Simulation summary

* Cd$_3$Zn$_2$Se$_3$Te$_2$ (R3m, No. 160), at p = 4 GPa: SOGGA average volume per atom 21 Å³/atom